Computed values

According to r2SCAN+rVV10, Cu4Zr3Te6 in C2/m has a heat of formation of -0.55 eV/atom.
According to DFT (r2SCAN), HfSnO3 in R-3 has a heat of formation of -2.72 eV/atom.
According to r2SCAN+rVV10, BaAuInS3 in Cmcm, no. 63 has a heat of formation of -1.07 eV/atom.
According to DFT (r2SCAN), CaBeO2 in I-42d, no. 122 has a heat of formation of -2.91 eV/atom.
Experiment gives Co(SCN)2 (C2/m) a formation enthalpy of 24.2 kcal/mol (298 K, thiocyanate). According to r2SCAN+rVV10, Co(SCN)2 in C2/m has a heat of formation of 0.13 eV/atom.
At the DFT (r2SCAN) level, Sr6ZrO8 in Fm-3m, no. 225 shows a heat of formation of -3.17 eV/atom.
According to r2SCAN+rVV10, Ca4GeSe5 in P2_1/m, no. 11 has a heat of formation of -1.89 eV/atom.
At the r2SCAN+rVV10 level, Ta11Pd20Hg8 in Pmmn, no. 59 shows a heat of formation of -0.34 eV/atom.